## MgMn2Rh3 intermetallic (P4/mmm, #123), Vac_Rh⁰ defect (14-fold site), 24-atom cell, μ_i = μ_i(pure element)
optB88-vdW results
remark: doubtful: it includes the strain energy of another functional's geometry
formation enthalpy: 2.2 eV

## scandium zirconium indium nitride ScZr2InN (P4/mmm, #123), Vac_In⁰ defect, 30-atom cell, μ_i = μ_i(pure element)
HSE06 results
remark: doubtful: it includes the strain energy of another functional's geometry
formation enthalpy: 3.3 eV

## Sc3Pd12Sb (P4/mmm), neutral C interstitial, 32-atom cell, from the pure elements
r2SCAN+D3(BJ)-ATM results
formation enthalpy: 1.7 eV

## Fe5Al3 (Im-3m), neutral Fe-on-Al antisite, 32-atom cell, Al-rich
PET-OMat-S (machine-learned potential) results
formation enthalpy: 1.2 eV

## YRh2As2 (P4/nmm), neutral Y vacancy, 30-atom cell, from the pure elements
PBEsol results
formation enthalpy: 4.1 eV

## HfIrRh2 intermetallic (P4/mmm, #123), O_i⁰ defect, 32-atom cell, μ_i = μ_i(pure element)
r2SCAN results
formation enthalpy: -0.6 eV

## Ga6As5Sb (Pmm2, #25), Sb_As⁰ defect (site 2 of 3), 24-atom cell, μ_i = μ_i(pure element)
AM05 results
remark: doubtful: it includes the strain energy of another functional's geometry
formation enthalpy: 0.6 eV

## potassium sodium gold phosphide KNa2Au3P2 (R-3m, #166), Vac_P⁰ defect, 32-atom cell, μ_i = μ_i(pure element)
optB88-vdW results
remark: doubtful: it includes the strain energy of another functional's geometry
formation enthalpy: 1.6 eV

## VIr7 (Fm-3m), neutral Ir vacancy (next to 12 Ir), 32-atom cell, Ir-rich
PBEsol results
formation enthalpy: 2.2 eV

## Sn3Si3C4Ge2 (Cm, #8), Ge_Sn⁰ defect (next to 4 C), 36-atom cell, μ_i = μ_i(pure element)
PET-MAD-S 1.6 (machine-learned potential) results
formation enthalpy: 0.8 eV

## Mg4Zn4S7Se (Pm, #6), Vac_S⁰ defect (site 7 of 7), 32-atom cell, μ_i = μ_i(pure element)
LDA results
remark: doubtful: it includes the strain energy of another functional's geometry
formation enthalpy: 4.4 eV

## lanthanum rhodium aluminum germanide La2RhAl4Ge2 (C2/m, #12), H_i⁰ defect, 36-atom cell, μ_i = μ_i(pure element)
r2SCAN results
formation enthalpy: -0.7 eV